DFT results

PBEsol run on FePd3Cu in Cmcm finished: unit cell dimension a = 3.885 Å, b lattice parameter = 17.89 Å, lattice parameter c = 3.871 Å, crystal density = 10.83 g/cm³, average nearest-neighbor distance = 2.589 Å, separation of the closest pair of atoms = 2.578 Å
r2SCAN run on Ca3LaPt8 in No. 8 finished: unit cell dimension a = 9.422 Å, b lattice parameter = 5.441 Å, lattice parameter c = 9.433 Å
rVV10 run on ZrSn3SSe7 in P1, Cl substituting for Se (site 1 of 7), 1 in 14 finished: unit cell dimension a = 3.881 Å, b lattice parameter = 6.823 Å, lattice parameter c = 12.73 Å, avg. dopant–NN distance (3 neighbors) = 2.822 Å, relative change in volume per atom = 0.851 %
HSE06 run on AlPSSe3 in No. 1, sulfur-site antimony (Sb_S), 1 in 8 finished: unit cell dimension a = 5.854 Å, b lattice parameter = 5.938 Å, lattice parameter c = 6.161 Å, avg. dopant–NN distance (2 neighbors) = 2.592 Å, relative change in volume per atom = 1.250 %